Calculated properties

Within rev-vdW-DF2//r2SCAN+rVV10, the reaction In-O-H* + AlMe3 → In-O-AlMe2* + CH4 (next cycle's ligand exchange; following O-H* + InMe3 → O-InMe2* + CH4 and then O-InMe2* + H2O → O-InMe(OH)* + CH4 and then O-InMe(OH)* + H2O → O-In(OH)2* + CH4; the grafted In is bonded to one O and one OH of the surface) on (101) face of α-cristobalite (SiO₂) bearing 4.9 single silanols (≡Si–OH) per square nanometre (A_cell = 1.63 nm²) (remark: not checked against measurements; the starting surface has a lower form) is found to have an adsorption energy before reaction (negative if bound) of -1.70 eV, a reaction energy (from the separated reactants to the separated products) of -2.12 eV, a reaction energy (from the separated reactants to the adsorbed products, before desorption) of -2.28 eV and a desorption energy of the gaseous product of 0.16 eV.

The etch step (*Ge)3GeBr + H2O(g) → (*Ge)2GeBr(OH) + *GeH (H2O breaking the Ge-Ge back bond) on Ge(111) terminated with one H per outermost Ge atom (1.25 nm² slab cell) was studied in ωB97M-V//r2SCAN+rVV10 (remark: not checked against measurements), where its adsorption energy before reaction (negative if bound) equals -0.20 eV and its reaction energy (from the separated reactants to the product) equals 0.90 eV.

Within rev-vdW-DF2//r2SCAN+rVV10, the reaction B-N-H* + Ti(NMe2)4 → B-N-Ti(NMe2)3* + HNMe2 (next cycle's ligand exchange; following N-H* + BCl3 → N-BCl2* + HCl and then N-BCl2* + NH3 → N-BCl(NH2)* + HCl and then N-BCl(NH2)* + NH3 → N-B(NH2)2* + HCl; the grafted B is bonded to one NH of the surface) on NH₂/NH-terminated β-Si₃N₄(0001) (6.0 and 6.0 nm⁻², respectively) (A_cell = 1.50 nm²) (remark: not checked against measurements) is found to have an adsorption energy before reaction (negative if bound) of -0.65 eV, a reaction energy (from the separated reactants to the separated products) of -0.39 eV, a reaction energy (from the separated reactants to the adsorbed products, before desorption) of -0.82 eV and a desorption energy of the gaseous product of 0.42 eV.